DFT results

compound  symmetry  theory  volume [Å³ per atom]
AgRaLiAs₂  F222, no. 22  PBEsol  22.8